First-principles data

* TaP (P-6m2): PET-MAD-S 1.6 (machine-learned potential) elastic stiffness coefficient c44 164.9 GPa